Within DFT-PBEsol, copper pyrovanadate (C2/m) is found to have a calculated density of 3.51 g cm⁻³. Measurements on Cu2V2O7 (β (ziesite), C2/c) find a density of 3.869 g/cm³ (calculated from X-ray cell).
Within DFT-HSE06, TaRb2SbO6 (Fm-3m) is found to have a calculated bandgap of 3.9 eV.
Within DFT-r2SCAN, AuPd2EuSb (P4/nmm) is found to have a volume of 22 A^3/atom.
Co2K3F7 (I4/mmm) was studied in DFT-r2SCAN, where its calculated density equals 3.56 g cm⁻³, its energy above the convex hull of competing phases equals 15 meV per atom and its atomization energy per atom equals 4.17 eV atom⁻¹.
Hg1201 (P4/mmm) was studied in r2SCAN+rVV10, where its volume equals 18 A^3/atom.
Within DFT-HSE06, Li2BaSiS4 (I-42m) is found to have a calculated bandgap of 3.7 eV.
indium(III) telluride (C2/m) was studied in DFT-HSE06, where its calculated minimum direct band gap equals 1.30 eV. Experiment gives In2Te3 (F-43m) a smallest direct gap of 1.14 eV (298 K).
chalcopyrite cadmium germanium arsenide was studied in DFT-PBEsol, where its calculated density equals 5.57 g cm⁻³ and its density of states at the Fermi level equals 0.00 per eV per atom. Experimentally, CdGeAs2 (I-42d) has a density of 5.6 g/cm³ (chalcopyrite, pycnometric).
Within DFT-PBE, Sn6Mn6Zr (P6/mmm) is found to have a net spin moment of 0.0 μB/atom.
Within r2SCAN+U, CrSb3O6 (C2) is found to have a calculated minimum direct band gap of 0.85 eV.
NaTl2In (Fm-3m) was studied in DFT-r2SCAN, where its net spin moment equals 0.0 μB/atom.
Within r2SCAN+rVV10, CdBiTlTe3 (P-3m1) is found to have a formation enthalpy of -0.4 eV atom⁻¹.